Calculated properties

the Bethe-Salpeter equation for an X-ray absorption spectrum (on r2SCAN's bands) predicts that Rb2LiAlH6 (P-3m1) has a cross-section at the first peak of the Li K edge by the Bethe-Salpeter equation of 10.36 Mb.